Computed values

r²SCAN run on Ni3Al9Si (P63/mmc, no. 194) finished: modulus of elasticity in shear = 53.5 GPa, elastic modulus = 141 GPa, Poisson's ratio (μ) = 0.31, density = 4.13 g/cm^3, bulk modulus under hydrostatic loading = 125 GPa, universal elastic anisotropy index = 0.38
r²SCAN run on BiNiSe (P213) finished: modulus of elasticity in shear = 46.1 GPa, elastic modulus = 118 GPa, Poisson's ratio (μ) = 0.28, density = 9.57 g/cm^3, bulk modulus under hydrostatic loading = 90.1 GPa, universal elastic anisotropy index = 0.06
r²SCAN run on Na3CoO2 (P42/mnm, no. 136) finished: modulus of elasticity in shear = 14.3 GPa, elastic modulus = 38.6 GPa, Poisson's ratio (μ) = 0.35, density = 2.65 g/cm^3, bulk modulus under hydrostatic loading = 43.5 GPa, universal elastic anisotropy index = 2.9
r²SCAN run on ZnBeSe2 (P3m1, no. 156) finished: modulus of elasticity in shear = 38.6 GPa, elastic modulus = 97.9 GPa, Poisson's ratio (μ) = 0.27, density = 4.83 g/cm^3, bulk modulus under hydrostatic loading = 70.3 GPa, universal elastic anisotropy index = 0.25